[AM05] ZrRhPdAl (space group I-4m2), (100) surface, 8.3 Å film: vacuum work function = 3.51 eV
[SG4] NbNiSi (001) (space group Pnma, no. 62), 14.0 Å thick film: vacuum work function = 4.03 eV
[HSE06 hybrid DFT] Sc2IrPt (110) (space group P4/mmm, no. 123), 4.5 Å thick film: vacuum work function = 3.66 eV
[DFT (PBEsol)] Mn2CoZn, (110)-cut slab, approximately 8 Å thick, with Hg on the outermost Zn sites (remark: doubtful): vacuum work function = 4.63 eV
[HSE06 hybrid DFT] LaPt2SnP (110) (space group P4/nmm, no. 129), 6.7 Å thick film: vacuum work function = 4.01 eV
[DFT (PBEsol)] La2YIn3Te6 (010) (space group C2/m, no. 12), 6.7 Å thick film (remark: doubtful): vacuum work function = 3.51 eV
[HSE03+SOC] Pd2AuGa2 (100) (space group P4/mbm, no. 127), 3.6 Å thick film: vacuum work function = 4.34 eV
[HSE06 hybrid DFT] Ir2In3, (0001)-cut slab, approximately 11 Å thick, with Zn on the outermost In sites: vacuum work function = 4.14 eV
[r2SCAN meta-GGA] Mo2N3 (space group Cm), (010) surface, 12.8 Å film: vacuum work function = 4.12 eV
[rVV10] HfZrTaS6 (space group P312, no. 149), 2D sheet, 1 monolayer: vacuum work function = 5.38 eV
[optB86b-vdW] BaRh2In (11-20) (space group R-3m, no. 166), 11.5 Å thick film: vacuum work function = 3.50 eV
[TM] Sc3BiTe2 (110) (space group I4/mmm, no. 139), 5.8 Å thick film: vacuum work function = 3.74 eV
[HSE06 hybrid DFT] TaVB4 (space group P6/mmm), (11-20) surface, 7.6 Å film: vacuum work function = 4.88 eV
[SOGGA] ZnAl (space group P4/mmm), (110) surface, 11.9 Å film: vacuum work function = 4.46 eV
[DFT (PBEsol)] CoO8Cl2, point defect Se_Cl in a sheet, 1 out of 6 (remark: doubtful): vacuum work function = 7.15 eV
[r2SCAN+SOC] TaMo (100) (space group P4/nmm, no. 129), 9.6 Å thick film: vacuum work function = 3.84 eV